Simulation summary

Crystal & Symmetry & Method & Remark & Magnetic moment per atom [μB/atom] \\
\hline
Pd$_5$Au$_3$ & Cmmm, orthorhombic & r²SCAN & - & 0.00 \\
CsIr$_2$O$_6$ & Fd-3m, cubic & r²SCAN & the magnetic order is undecided & 0.10 \\
MgScAlO$_4$ & P2$_1$/m, monoclinic & r2SCAN+rVV10 & - & 0.00 \\
Sr2GaO3Br & P4/nmm & r²SCAN & - & 0.00 \\
Ba$_6$Ru$_3$O$_{14}$ & P3, trigonal & r²SCAN & - & 0.00 \\
Bi7AlTi16O44 & P1 & r2SCANh & - & 0.00 \\
Mn$_4$Ru$_3$Ga$_2$ & P-1, triclinic & r²SCAN & - & 0.00 \\
LiZnAsO$_4$ & I-4, tetragonal & r2SCAN+rVV10 & - & 0.00 \\